Calculated properties

Formula  Space group  Functional  Remark  Result
La2Pd2Sn  No. 71  r2SCAN  -  density of states within about 0.2 eV of the Fermi level 0.336 states/eV per atom; Drude plasma energy (mean over directions) 2.390 eV; resistivity times mean free path, ρλ (mean over directions) 39.55 10⁻¹⁶ Ω m²
PdV  No. 129  HSE06  doubtful: the run may have ended in a false, metastable or unconverged electronic or spin state  highest zone-centre vibration of the computed cell 258.7 cm⁻¹
NbGa  Cmcm  PET-OMat-S (machine-learned potential)  -  bulk modulus 147 GPa
MgP2Sb2Si2Zn  No. 5  HSE06  -  electron effective mass 0.22 m_e